HSEsol gives MgZn2Se3 (space group Cmc21) a ΔH_f of -1.04 eV atom⁻¹.
r2SCAN predicts that the (111) surface of Ga3Y (space group Pm-3m, No. 221) has an E_vac − E_F of 3.99 eV.
Meep, on r²SCAN gives NOZr3 (space group R-3, No. 148) (gap: HSE06, wavelength: 193, period: 100, width: 30, height: 150) a 193 nm extinction ratio as a wire-grid polarizer of 20.5 dB and a WGP transmission T (λ = 193 nm) of 27 %.
r²SCANh gives Pb4SnTeS4 (space group R3m) a theoretical smallest direct gap of 0.84 eV, a crystal density of 7.25 g/cc and an E_hull (compound itself excluded from the hull) of 38 meV per atom.
r2SCAN gives Ba3F16Mg4Sr (space group Cm, No. 8) a volume per atom of 14.2 Å³ per atom.
Boltzmann equation in r²SCAN+rVV10 predicts that Ga4Sb2SnTe (space group I-4, No. 82) (temperature: 300) has a BTE-calculated mean phonon thermal conductivity κ_ph at 300 K using the r²SCAN functional of 12.98 W/(m·K), a worst-direction phonon thermal conductivity k_ph at 300 K (Boltzmann transport, r2SCAN) of 12.53 W/(m·K), a κ_ph anisotropy ratio (max/min, 300 K, r2SCAN-BTE) of 1.05, an average phonon broadening relative to mode frequency at 300 K from the BTE with the r2SCAN functional of 0.79 % and a coherence fraction κ_C/(κ_P + κ_C) at 300 K from r2SCAN BTE calculations of 1.07 %.
r2SCAN gives the (102) surface of Cr5B3 (space group I4/mcm) (no spin) an E_vac − E_F of 4.66 eV. When Cr5B3 (I4/mcm) is measured, the work function is 2.74 eV (298 K).
perturbation theory (r²SCAN) gives Ge2O6Zr (space group P42/mnm, No. 136) (temperature: 900, bands: hse06, carriers: holes, doping: 19) a high-frequency dielectric constant used as input to AMSET of 4.3.